DFT results

Task: estimate the transition-state theory on optB88-vdW//r2SCAN+rVV10 result for the reaction SiH2(NEt2)2 → SiH(NEt2)2* + H* (SiH2(NEt2)2 = bis(diethylamino)silane) at a full inhibitor layer of (dimethylamino)trimethylsilane (bound by SiMe3(NMe2) → SiC5H14N* + ½ H2; 1.9 per nm²) on clean Ru(0001) surface (1.57 nm² supercell, gas pressure 10 Pa) (remark: not checked against measurements; from a constrained structure, not a true saddle; the inhibitors move aside, over an unknown barrier; the rate leaves out the wait in a deeper state, so may be far too fast; the top may be a constrained point on the way into the layer; with estimated vibrations).
Answer: log10 of the net rate per site in s⁻¹ at 150 °C, for this reaction in the absence of competing ones -0.8, log10 of the net rate per site in s⁻¹ at 250 °C, for this reaction in the absence of competing ones -1.2 and log10 of the net rate per site in s⁻¹ at 350 °C, for this reaction in the absence of competing ones -1.5

Q: What does r2SCAN on HSE06 geometries give for a vacancy of O next to a vacancy of Zr in HfZrO4 [Pc] (polar orthorhombic phase, Hf and Zr in alternate (001) planes, charge -1, spin 1/2, on the O site with 1 Hf and 2 Zr at a mean 2.11 Å, about C1 symmetry, nucleus: Zr with 8 O at 2.04 to 2.73 Å, 2.73 Å from the atom with the most spin) (remark: this charge is never the stable one; the isotropic part is numerically unsure by about 3 MHz; the isotropic part lacks core polarization; in a test radical the isotropic part was over 25% off the all-electron value)?
A: The ⁹¹Zr Fermi contact term A_iso is 4.19 MHz.

Task: estimate the LC-ωPBE-D3(BJ)/SMD//B3LYP-D4 result for ethylenediamine-promoted aqueous Si-C bond breaking by H2O in the Si(OH)₃-CH₃ cluster model of low-k carbon-doped oxide (3 additional explicit H₂O, etchant at 1 mol L⁻¹, associative reaction path) (remark: this method missed its lab check).
Answer: ΔG‡(25 °C, largest rise from reactants or any earlier minimum) 165.8 kJ/mol and log₁₀(k_TST/s⁻¹) per bond (25 °C, [etchant] = 1 M) -16.3

Task: estimate the HSE06 (partly with r2SCAN force constants) + T-matrix and Boltzmann transport result for an Er dopant on a Si site (Er(Si)) in beta-Si₃N₄ [P6₃/m, hexagonal] (direction-averaged, q = -1, n_def = 1e20 cm⁻³, carrier-phonon scattering not included) (remark: the same calculation in r2SCAN missed its lab check on dopants that give free carriers; the defect's scattering is probably a little low; this method makes the pure crystal's conductivity far too high).
Answer: LTC at room temperature with a 20 nm boundary MFP 15.9 W/(m·K), LTC at room temperature with a 100 nm boundary MFP 26.2 W/(m·K) and LTC at room temperature with a 1000 nm boundary MFP 34.8 W/(m·K)

Q: What does HSE06-D3(BJ)//r2SCAN+rVV10 give for the reaction MoCp2H2 → MoH(C5H5)2* + H* (MoCp2H2 = bis(cyclopentadienyl)dihydridomolybdenum) on model native oxide of Cu: Cu₂O(100), bridging OH coverage 5.6 per nm² (in-plane cell area 1.43 nm²) (remark: not checked against measurements)?
A: The reaction energy to the adsorbed products relative to the separated reactants (annealed surface) is -0.79 eV.

Q: What does hybrid DFT (HSE06) give for a Pt–Ga defect pair (Pt(Si)–Ga(Si)) in Si-I (overall spin moment 1 μB when the defect charge is 0, 0 μB when it is -1) (remark: the spin is unsure; such values missed their lab check)?
A: The full width at half maximum of the emission band at 0 K for electron capture at charge 0 is 0.11 eV and the 0 K emission peak width (FWHM) for capture of a VBM hole by the -1 charge state is 0.11 eV.

Q: What does optB88-vdW//r2SCAN+rVV10 give for the reaction B2H6 → B2H5* + H* (in which further bonds part too, opening one of the surface's Si-O bonds) on dehydrated amorphous SiO₂ with 1.4 free OH groups per nm² and strained, exposed Si atoms (in-plane cell area 1.45 nm²) (remark: r2SCAN+rVV10 missed its lab check on barriers; one patch of a glass that a learned potential made; the slab has a lower form)?
A: The activation barrier from the adsorbed state is 0.64 eV and the transition-state energy referenced to the reactants at infinite separation is 0.12 eV.

Task: estimate the optB88-vdW//rev-vdW-DF2 result for the reaction Rh(hfac)(CO)2(g) + 2 CH3CH2OH(g) → Rh(s) + 2 CH2CO(g) + 3/2 C2H2(g) + 4 CO(g) + 6 HF(g) (hfac: hexafluoroacetylacetonate) (remark: this method missed its lab check, putting depositions too far uphill).
Answer: electronic energy of reaction 7.86 eV, reaction free energy at 200 °C with each gas at 1 bar -0.76 eV, reaction free energy at 300 °C with each gas at 1 bar -2.37 eV and reaction free energy at 400 °C with each gas at 1 bar -3.97 eV

Task: estimate the B2GP-PLYP-D3(BJ)//ωB97X-D3(BJ) result for the gas-phase dissociation ZnEt(nBu) → Zn(nBu) + C2H5 (remark: not checked against measurements).
Answer: bond cleavage energy at 0 K 2.78 eV

Q: What does RPBE give for pseudomorphic Re on bare WC(0001), ending in W (remark: the same calculation in r2SCAN+rVV10 missed its lab check on wetting)?
A: The film growth energy per atom for ML 1 with unstrained bulk metal as the reference (negative sign = wetting) is 0.40 eV, the energy change per atom on transferring metal from its unstrained bulk to monolayer 2 is -0.35 eV, the energy change per atom on transferring metal from its unstrained bulk to monolayer 3 is 0.25 eV, the areal energy cost of depositing the first monolayer from the bulk metal (negative if favorable) is 0.87 J/m2 and the energy released per atom on forming the first monolayer from free gas-phase atoms (positive if exothermic) is 6.65 eV.

Q: What does HSE06 on r2SCAN geometries give for a Zn atom (bonded to 4 O; 2.94 Å from the defect) at an O vacancy holding one H (charge -1; as H on metal; the missing O was bonded to 1 In and 2 Ga; nearest metals Ga at 1.6 Å, Ga at 1.8 Å, In at 2.3 Å, Zn at 3.2 Å and Zn at 3.2 Å) in amorphous InGaZnO4 of low density (4.75 g/cm³) (remark: such values missed their lab check; a learned potential made the glass; metals trap two of the electrons, and in HSE06 such forms are almost never as stable as charge +1; the sign means little, as η is near 1)?
A: The zinc-67 quadrupolar coupling C_Q is -27.6 MHz.

Task: estimate the DFT (PBEsol) result for an isolated Ir adatom at a close-packed step edge of Cu(100) (remark: the same calculation in r2SCAN+rVV10 missed its lab check on metal adatoms; the adatom is metastable, as it's lower once it enters or rearranges the surface).
Answer: adsorption energy at the base of the step, with respect to an isolated atom (negative means binding) -6.417 eV

Task: estimate the ωB97M-V without VV10//ωB97X-D3(BJ) result for gaseous Ga(OMe) (name: methoxogallium) (remark: not checked against measurements).
Answer: static isotropic electronic polarizability α_iso 7.76 Å³

Task: estimate the DFT (r2SCAN) result for InAs (F-43m) with C on 3.12% of the As sites (5.6×10²⁰ cm⁻³) (periodic array of neutral dopants, at the undoped r2SCAN+rVV10 lattice, no spin-orbit coupling) (remark: not checked against measurements).
Answer: valence band maximum relative to the Fermi level 0.172 eV and conduction band edge energy measured from the Fermi level 0.221 eV

Q: What does r2SCAN on PBEsol geometries give for random substitution of silicon by phosphorus in CoSi [P2₁3, cubic] (concentration 12% on the silicon sublattice, 6.2 per 100 sites overall)?
A: The approximate Co share of the projected DOS at the Fermi level is 93 %, the approximate Si share of the projected DOS at the Fermi level is 6 % and the approximate P share of the projected DOS at the Fermi level is 2 %.

Task: estimate the ωB97X-D3(BJ) result for the abstraction reaction MoF₆ + CH₃ → MoF₅ + CH₃F in the gas phase.
Answer: change in entropy from reactants to products at 298 K and 1 bar 40.7 J/(mol K) and change in zero-point energy on reaction 16.4 kJ/mol

Task: estimate the r2SCAN+rVV10 result for Nb/GaS monolayer with one upper-face S monovacancy (one Nb atom, no substrate) (initial adsorption site, atom arriving from below) (remark: the atom pulls one of the sheet's from its place).
Answer: Bader charge on the Nb atom 1.37 e, Hirshfeld spin population of Nb, N↑ − N↓ 1.26 Bohr magnetons, total magnetisation 1 Bohr magnetons, closest Nb–S distance 2.34 Å and closest Nb–Ga distance 2.59 Å

Q: What does HSE06-D3(BJ)//r2SCAN+rVV10 give for the reaction Ru(dmbd)(CO)3 → Ru(dmbd)(CO)2* + CO (Ru(dmbd)(CO)3 = tricarbonyl(2,3-dimethylbutadiene)ruthenium) on AlN(0001), with NH2 on three in four of the top Al atoms and NH3 on the rest (1.00 nm² cell) (remark: not checked against measurements; the polar slab has an unscreened field)?
A: The reaction energy from the separated reactants to the adsorbed products is 0.60 eV, the reaction energy to the fully separated products, referenced to the separated reactants is 0.82 eV, the reaction energy from the separated reactants to the separated products, with the surface annealed is 0.59 eV and the desorption energy of the gaseous by-product is 0.22 eV.

Q: What does harmonic transition-state theory on rev-vdW-DF2 give for the reaction Ti(CH3)* → Ti* + CH3* on Si-terminated C49-TiSi2(021) (axes a < c < b) (remark: this method missed its lab check on barriers)?
A: The decadic logarithm of the forward rate coefficient in s⁻¹ at 200 °C is 1.2, the decadic logarithm of the forward rate coefficient in s⁻¹ at 300 °C is 3.2, the decadic logarithm of the forward rate coefficient in s⁻¹ at 400 °C is 4.6 and the log10 of the backward rate constant in site⁻¹ s⁻¹ at 300 °C and unit coverages is 0.7.

Q: What does DFT (r2SCAN) give for an In atom (bonded to 5 O; 2.77 Å from the defect) at interstitial H (charge +1; as a hydroxyl; nearest metals Zn at 2.5 Å, Zn at 2.6 Å, In at 2.8 Å, Zn at 2.9 Å and Zn at 3.0 Å) in amorphous 2:1:2 indium-gallium-zinc oxide (remark: not checked against measurements; a learned potential made the glass; without the cell's charged background, about 0.2 eV higher per unit of positive charge; with the core hole its sign may differ)?
A: The In 1s binding energy shift without final-state effects, relative to the In average in the defect-free film is 0.48 eV and the initial-state In 1s core-level binding energy shift relative to the same atom in the defect-free structure is 0.46 eV.

Task: estimate the optB88-vdW//r2SCAN+rVV10 result for dicarbonyl(methylcyclopentadienyl)(nitrosyl)molybdenum adsorbed on a full inhibitor layer of bis(dimethylamino)dimethylsilane (bound by SiMe2(NMe2)2 + H* → SiC4H12N* + C2H7N; 1.8 per nm²) on OH-terminated amorphous Al₂O₃ (7.2 OH nm⁻²) (in-plane cell area 1.11 nm²) (remark: not checked against measurements; one patch of a glass that a learned potential made; the slab has a lower form).
Answer: E_ads of the molecule (negative = bound) -0.84 eV

Task: estimate the HSE06 on r2SCAN+rVV10 geometries result for Sn-doped polar orthorhombic ZrO₂ (Pca2₁) with Sn on 6.25% of cation sites (zero stress, single Zr₃₀Sn₂O₆₄ SQS cell, homogeneous polarization switching with polar and spacer layers interchanged) (remark: not checked against measurements; may be too low, as this method's own top may lie elsewhere; another path to the same state is lower).
Answer: transition-state energy for polarization switching, relative to the initial polar state 30.6 meV per formula unit

Q: What does ωB97M-V//ωB97X-D3(BJ) give for the unimolecular decomposition of gaseous Si(NH₃)⁺ to NH₃⁺ and atomic silicon (remark: not checked against measurements)?
A: The dissociation energy at 0 K is 4.75 eV.

Task: estimate the DFT (r2SCAN) result for a Gd dopant on an In site (Gd(In)) in zincblende InP (neutral charge state).
Answer: Gd off-site displacement Δr 0.01 Å